Calculations on Ni3Cu (#139) with r2SCAN yield a largest local moment of 0.76 μB, a magnetic polarization J of 0.53 T, a spin polarization ratio at the Fermi energy (absolute value) of 63 % and an energy gain of the FM state over the most stable alternative spin configuration of 56 meV per magnetic atom. With r2SCAN, we obtain for the (023) surface of Pt4Si (Pbcm) a WF of 5.42 eV. Calculations on the (0001) surface of Bi8S3 (R-3m) with r²SCAN+rVV10 yield a γ_surf of 0.26 J/m2. Calculations on Al5P3Se3 (#25) with derived from diffusion Monte Carlo on cohesion (with LDA's fixed nodes) and from the RPA on formation and cohesion (on r²SCAN's orbitals) yield a RPA underestimation of the cohesive energy of 0.15 eV atom⁻¹. Calculations on CuV2O6 (#2) with r²SCAN+U yield a calculated density of 3.93 g/cm3 and an energy relative to competing phases of -6 meV atom⁻¹. With HSE06, we obtain for Zn5TeSe4 (I-4m2) a net spin moment of 0.00 μB per atom. Calculations on C6H5N3 (P21/m) with r2SCAN yield a ΔHf of 0.13 eV atom⁻¹. Calculations on Nb5V (#12) with r2SCAN yield an average volume per atom of 17.5 A^3/atom. Calculations on α-Rh2As with the RPA on a second structure type (on r²SCAN's orbitals) yield a relative energy of the rutile phase in the random-phase approximation of 570 meV atom⁻¹ and an unsigned energy difference vs. the rutile (C4) structure type within the RPA of 570 meV atom⁻¹. Calculations on Ca2Al7 (R-3m) with r2SCAN yield a ΔHf of -0.22 eV atom⁻¹. Calculations on the (10-11) surface of YTh2B6C3 (P6/mmm) with r2SCAN yield a γ_surf of 1.96 J/m2. With r2SCAN, we obtain for YSc3O6 (#206) a calculated VBM–CBM gap of 4.18 eV. Calculations on beta-Li2SO4 with diffusion Monte Carlo on cohesion (with LDA's fixed nodes) yield an atomisation energy per atom calculated with diffusion QMC of 4.50 eV atom⁻¹. Calculations on Ho(TeO3)Cl (#62) with HSE06 (remark: 4f levels left out) yield a calculated VBM–CBM gap of 5.16 eV. Calculations on Hf3V2Ga6 (#59) with r2SCAN yield a modulus of rigidity of 86 GPa and a Young's modulus (Y) of 208 GPa. Calculations on orthorhombic SrNbO3 (111) with r2SCAN yield a γ_surf of 1.50 J/m2. With r²SCAN+rVV10, we obtain for KReO4 (#14) a modulus of rigidity of 8 GPa and a Young's modulus (Y) of 21 GPa. Calculations on Sr3Ga2O6 (I4/mmm) with HSE06 yield a calculated VBM–CBM gap of 2.85 eV. Calculations on Ti4H9 (#139) with r2SCAN yield a net spin moment of 0.00 μB per atom. With r2SCAN, we obtain for CaCo2Ge2 (#139) a calculated density of 6.13 g/cm3, an energy relative to competing phases of -53 meV atom⁻¹, an atomisation energy per atom of 4.25 eV atom⁻¹ and a D(EF) of 0.29 per eV per atom. With PBEsol+DMFT at 600 K with a fixed double counting, we obtain for NbRu2 (P63/mmc) a share of the density of states projected onto magnetic ions at the poorer gap edge in dynamical mean-field theory (0 if there is no gap or a wide band sets it) of 0.00 %. Calculations on ScAl2CON (#166) with r2SCAN yield a bulk elastic modulus of 192 GPa. Calculations on the (102) surface of Sc2CuSi3 (Fmmm) with r2SCAN yield a γ_surf of 1.29 J/m2. With r2SCAN, we obtain for the (023) surface of MgMo2O5 (Cmcm) a WF of 3.70 eV.